DFT results

| compound | case | functional | remark | ΔBE(Te 3d) vs. defect-free bulk [eV] | initial-state component of the tellurium 3d XPS chemical shift, referenced to the defect-free host [eV] | screening contribution to the Te 3d binding-energy shift with respect to the pristine crystal [eV] |
|---|---|---|---|---|---|---|
| cadmium telluride | F–vacancy defect pair (FTe–VCd), charge -1, atom: Te with 3 Cd at 2.77 to 2.79 Å, 2.5 Å from the defect | r2SCAN ΔSCF | such values missed their lab check, which had only other elements | -0.74 | -0.75 | 0.01 |